Computed values

r²SCAN+rVV10 with HSE06 band edges predicts that Cu vacancy in příbramite (CuSbSe2) [Pnma] (in the growth that favours it most) has a defect formation energy ΔHD,q (q = 0, EF = EV) of 0.54 eV and a defect formation energy ΔHD,q (q = -1, EF = EV) of 0.56 eV.

r²SCAN with HSE06 band edges predicts that v_N in Ga3AlN4 [Pm] (site 1a at 0.88 0 0.67, in the growth that favours it most) (remark: further charges may be stable) has a defect formation energy ΔHD,q (q = +3, EF = EV) of -1.14 eV, a defect formation energy ΔHD,q (q = +2, EF = EV) of -0.78 eV, a defect formation energy ΔHD,q (q = +1, EF = EV) of -0.42 eV, a defect formation energy ΔHD,q (q = 0, EF = EV) of 2.79 eV, a defect formation energy ΔHD,q (q = -1, EF = EV) of 6.23 eV and a defect formation energy ΔHD,q (q = -2, EF = EV) of 10.64 eV.

r²SCAN+rVV10 with HSE06 band edges gives S_i in Ta2PdS6 [C2/m] (in the growth that favours it most) (remark: further charges may be stable) a defect formation energy ΔHD,q (q = +2, EF = EV) of 1.20 eV and a defect formation energy ΔHD,q (q = 0, EF = EV) of 1.51 eV.

r²SCAN+rVV10 with HSE06 band edges gives v_In in In7AlP8 [F-43m] (site 4a at 0 0 0, in the growth that favours it most) (remark: further charges may be stable) a defect formation energy ΔHD,q (q = +1, EF = EV) of 1.36 eV, a defect formation energy ΔHD,q (q = 0, EF = EV) of 2.74 eV, a defect formation energy ΔHD,q (q = -1, EF = EV) of 4.03 eV, a defect formation energy ΔHD,q (q = -2, EF = EV) of 5.78 eV and a defect formation energy ΔHD,q (q = -3, EF = EV) of 6.23 eV.

r²SCAN with HSE06 band edges predicts that As_P in Cu4SnP10 [R3m] (site 9b at 0.17 0.83 0.33, in the growth that favours it most) has a defect formation energy ΔHD,q (q = 0, EF = EV) of 0.05 eV.

r²SCAN with HSE06 band edges gives N on Al's site in GaAl3N4 [Cm] (site 2a at 0.5 0 0.5, in the growth that favours it most) (remark: further charges may be stable) a defect formation energy ΔHD,q (q = +2, EF = EV) of 5.80 eV, a defect formation energy ΔHD,q (q = +1, EF = EV) of 6.86 eV, a defect formation energy ΔHD,q (q = 0, EF = EV) of 9.13 eV, a defect formation energy ΔHD,q (q = -1, EF = EV) of 11.82 eV, a defect formation energy ΔHD,q (q = -2, EF = EV) of 15.30 eV and a defect formation energy ΔHD,q (q = -3, EF = EV) of 19.26 eV.

r²SCAN+rVV10 with HSE06 band edges predicts that F_Te in Ba3SnTeS4 [Cmcm] (in the growth that favours it most) has a defect formation energy ΔHD,q (q = +1, EF = EV) of 0.17 eV and a defect formation energy ΔHD,q (q = -1, EF = EV) of 2.98 eV.

r²SCAN with HSE06 band edges predicts that Y_Mg in sellaite (MgF2) (in the growth that favours it most) (remark: further charges may be stable) has a defect formation energy ΔHD,q (q = +1, EF = EV) of -5.88 eV.

r²SCAN with HSE06 band edges gives Li_i in alpha-MgSO4 (in the growth that favours it most) (remark: further charges may be stable) a defect formation energy ΔHD,q (q = +1, EF = EV) of -2.87 eV.

r²SCAN with HSE06 band edges predicts that Si vacancy in BeSiAsP [Cc] (in the growth that favours it most) (remark: further charges may be stable) has a defect formation energy ΔHD,q (q = +2, EF = EV) of 1.72 eV, a defect formation energy ΔHD,q (q = +1, EF = EV) of 1.94 eV, a defect formation energy ΔHD,q (q = 0, EF = EV) of 2.61 eV, a defect formation energy ΔHD,q (q = -1, EF = EV) of 4.47 eV, a defect formation energy ΔHD,q (q = -2, EF = EV) of 5.79 eV and a defect formation energy ΔHD,q (q = -3, EF = EV) of 7.58 eV.

r²SCAN with HSE06 band edges gives v_N in Mg4TiN4 [P-1] (site 2i at 0.34 0.32 0.53, in the growth that favours it most) a defect formation energy ΔHD,q (q = +3, EF = EV) of -3.12 eV, a defect formation energy ΔHD,q (q = +2, EF = EV) of -2.68 eV, a defect formation energy ΔHD,q (q = +1, EF = EV) of -1.37 eV, a defect formation energy ΔHD,q (q = 0, EF = EV) of 1.23 eV and a defect formation energy ΔHD,q (q = -1, EF = EV) of 4.39 eV.

r²SCAN with HSE06 band edges gives Zn_Mg in MgZn3Se4 [I-42m] (in the growth that favours it most) a defect formation energy ΔHD,q (q = +2, EF = EV) of 0.78 eV and a defect formation energy ΔHD,q (q = 0, EF = EV) of -0.03 eV.